Crystal; Case; Theory; Mean distance from P to 3 Si neighbours (for the defect's P) [Å]; Net spin moment [μB]
4H-carborundum; carbon-site phosphorus paired with a vacant silicon site (PC–VSi), 4H polytype, charge state -3, C_3v symmetry; r²SCAN; 2.180; 0